r2SCAN on r2SCAN+rVV10 geometries run on hydroxyl-covered β-Ga2O3(010) slab with 5.8 terminal and 5.8 bridging OH per nm² of surface, surface O atom (bonded to 2 H and Ga; donating 2 H bonds to O; 0.1 Å below the adsorbate-free surface's top heavy atom) beside reacted MoF6 (split into F5MoO (with O from the slab, on Ga) and F (on Ga)), 0.73 nm⁻² coverage (remark: other products may be lower) finished: ground-state partial charge on O from Bader analysis = -1.38 e, QTAIM charge of O in the presence of the core hole, including the hole's charge = -0.82 e
r2SCAN on r2SCAN+rVV10 geometries run on α-cristobalite SiO2(101) with 4.9 single silanols per nm², O atom (in C4H13N2O3Si; bonded to O and Si) of the adsorbed product of the step O-SiH(NMe2)2* + O3 → O-Si(NMe2)2(OOOH)* (earlier: SiH(NMe2)3 binds at O-H and loses NMe2 as HNMe2), coverage 0.61 per nm² (remark: the product may have lower forms) finished: ground-state partial charge on O from Bader analysis = -0.81 e
r2SCAN run on Pt(111)/a-Al2O3/Pt(111), O atom (bonded to 2 Al at 1.74 to 1.75 Å and 1 Pt at 2.07 Å; 1.9 Å into the amorphous Al2O3 from the electrode's outer plane) in a stack (remark: one small model of the interface) finished: Bader partial charge q of oxygen (ground state) = -1.48 e, number of screening electrons drawn onto the core-hole atom in states within roughly 1 eV of the Fermi energy = -0.04
r2SCAN run on ordered Hf0.5Zr0.5O2 (Pc), substitutional Ta on the Hf site adjacent to a vacancy on the O sublattice (Ta_Hf–V_O), polar orthorhombic phase, Hf and Zr in alternate (001) planes, charge -3, on the O site with 2 Zr at 2.04 to 2.16 Å and 1 Hf at 2.13 Å, atom: O with 1 Ta at 2.07 Å, 1 Zr at 2.08 Å and 1 Hf at 2.11 Å, 2.1 Å from the defect finished: ground-state q_Bader(O) = -1.31 e, Bader charge difference Δq of O (defective minus pristine crystal) = 0.01 e
r2SCAN on r2SCAN+rVV10 geometries run on bare AlN(10-10) surface, O atom (in C6O5W; bonded to C; 5.1 Å above the adsorbate-free surface's top heavy atom) of reacted W(CO)6 (split into C6O5W (on Al and N) and O (on Al)), 1.08 nm⁻² coverage (remark: other products may be lower; less sure, as electrons probably drifted into a level that the hole pulls down) finished: QTAIM charge of O in the presence of the core hole, including the hole's charge = -0.67 e, Bader electrons gained by the adsorbate upon core-hole creation (overestimates the charge transfer) = 0.32
r2SCAN run on monoclinic HfO2 (P21/c), Ca on Hf's site next to S on O's site, charge +2, on the O site with 3 Hf at 2.04 to 2.14 Å, atom: O with 1 S at 1.65 Å, 2 Hf at 2.09 to 2.48 Å and 1 Ca at 2.32 Å, 1.6 Å from the defect finished: ground-state q_Bader(O) = -1.28 e, Bader charge difference Δq of O (defective minus pristine crystal) = 0.01 e
r2SCAN (VASP) run on GaAs (gallium arsenide) (F-43m), O on As's site at the antiphase boundary on (110), after shear displacement parallel to the boundary plane, starting from the ideal structure, defect charge q = +1 (remark: the charge may not stay on the guest) finished: oxygen Bader net charge at the nearest site to the fault plane = -1.2 e, distance from O on the site closest to the fault plane to its nearest Ga neighbor = 1.949 Å, off-site shift Δr(O) at the site closest to the fault = 0.81 Å, Bader charge of O far from the fault = -1.2 e, d_min(O–Ga) far from the fault = 2.015 Å, off-center displacement of O far from the fault = 0.47 Å
r2SCAN on r2SCAN+rVV10 geometries run on bare Co(0001), O atom (bonded to 3 Co of the surface) of the adsorbed product of the step OMe* → O* + CH3* (earlier: OMe is adsorbed alone), coverage 1.19 per nm² (remark: the product may have lower forms) finished: ground-state partial charge on O from Bader analysis = -0.97 e, QTAIM charge of O in the presence of the core hole, including the hole's charge = -0.71 e, m_spin at the O site (ground state) = 0.21 μB, local spin magnetic moment on O in the core-hole state = 0.10 μB, Bader electrons gained by the adsorbate upon core-hole creation (overestimates the charge transfer) = 0.76
r2SCAN run on zircon-type hafnium silicate, substitutional La on the Hf site adjacent to a Si-on-Hf antisite defect (La_Hf–Si_Hf), charge -1, atom: O with 1 Si at 1.60 Å and 1 Hf at 2.11 Å, 2.7 Å from the defect finished: ground-state q_Bader(O) = -1.48 e, Bader charge difference Δq of O (defective minus pristine crystal) = 0.00 e
r2SCAN run on rhombohedral LaAlO3 (R-3c), Ca on La's site next to a vacancy of O, charge +1 finished: Bader charge of one O atom 4.0 Å from the defect center = -1.56 e, O Bader charge averaged over 2 atoms located 4.2 Å from the center of the defect = -1.58 e
r2SCAN run on m-HfO2(010) with TiN(001) top and bottom electrodes, O atom (bonded to 1 Si at 1.68 Å, 2 Hf at 2.18 to 2.26 Å and 1 Ti at 2.34 Å; bonded to the added Si; 2.3 Å into the monoclinic HfO2(010) from the electrode's outer plane) at Si on Hf's site (3.1 Å into the monoclinic HfO2(010) from the electrode's outer plane) in a stack (remark: one small model of the interface; the stack has a lower, rebuilt form; includes a wider rearrangement of the stack) finished: Bader partial charge q of oxygen (ground state) = -1.57 e, number of screening electrons drawn onto the core-hole atom in states within roughly 1 eV of the Fermi energy = -0.01
r2SCAN on r2SCAN+rVV10 geometries run on bare, unpassivated (001) surface of the monoclinic polymorph of ZrO2, O atom (in C2H5O; bonded to C, and to Zr of the surface; accepting an H bond from O) of reacted EtOH (split into C2H5O (on Zr) and H (on O)), 0.93 nm⁻² coverage (remark: the surface is metastable, as it has a lower form; other products may be lower) finished: ground-state partial charge on O from Bader analysis = -1.25 e, QTAIM charge of O in the presence of the core hole, including the hole's charge = -0.73 e, Bader electrons gained by the adsorbate upon core-hole creation (overestimates the charge transfer) = 0.29